{"formula": "H interstitial near the interfaces of Hf0.5Zr0.5O2 on SiO2 on Si(001)", "case": "0.7 Å into the amorphous SiO2 from interface 2, the first interface of SiO2 with Hf0.5Zr0.5O2, bonded to 1 O at charge +1, bonded to 1 Hf at charge -1", "xc": "DFT-HSE06", "remark": "one site in one model; the H stays a proton, with its electrons on the stack's own atoms; this method missed its lab check", "a_iso (29Si, atom with the most spin, q = 0) [MHz]": -783.6}
{"formula": "C vacancy near the interface of nitrided SiO2 on the polar faces of 4H-SiC", "case": "5.8 Å into the 4H-SiC from interface 2, the C face, (000-1), of 4H-SiC against nitrided SiO2, at a site bonded to 4 Si", "xc": "DFT-HSE06", "remark": "one site in one model; this method missed its lab check", "a_iso (29Si, atom with the most spin, q = -1) [MHz]": -327.5}